{"formula": "Ti7Br16", "sg": "Pnnm", "xc": "optB88-vdW//rev-vdW-DF2", "remark": "has imaginary modes; open d shells are described poorly without a U; only collinear orders in a small cell were searched", "net magnetic moment per f.u. [μ_B]": 0.00, "maximum local magnetic moment [μ_B]": 1.42}